DFT results

[r²SCAN] TaMo3Ru10Co2 in No. 139, at 7.5 GPa: volumetric strain = -2.295 %
[r²SCAN] RuPt3 in No. 129, at 2.5 GPa: volumetric strain = -0.857 %